DFT results

HISS run on interstitial O in amorphous Ga-Zn oxide (Ga:Zn = 5:1), at a site where it rests at charge 0 as a peroxide ion, with O bonded to Ga at 1.94 Å, Ga at 2.27 Å, and O bonded to Ga at 1.92 Å, Zn at 2.25 Å, Ga at 2.32 Å (remark: a learned potential made the glass; not checked against measurements, and a related check on crystals missed; a single hole may be bound too weakly; one site in one model) finished: (−/0) thermodynamic transition level below the conduction band edge = 2.47 eV, (2−/−) thermodynamic transition level below the conduction band edge = 2.26 eV, (−/0) thermodynamic transition level above the valence band edge = 1.85 eV, (2−/−) thermodynamic transition level above the valence band edge = 2.07 eV
r2SCAN on r2SCAN+rVV10 geometries run on α-cristobalite SiO2(101) with 4.9 single silanols per nm², N atom (in C2H7AlN; bonded to 2 H and Al; accepting an H bond from O) of the adsorbed product of the step O-AlEt2* + NH3 → O-AlEt(NH2)* + C2H6 (earlier: AlEt3 monomer binds at O-H and loses Et as C2H6), coverage 0.61 per nm² (remark: the product may have lower forms) finished: N Bader charge (ground state) = -1.57 e, Bader charge on N in the core-hole state, including the charge of the hole = -1.36 e, Bader electrons gained by the adsorbate upon core-hole creation (overestimates the charge transfer) = 0.14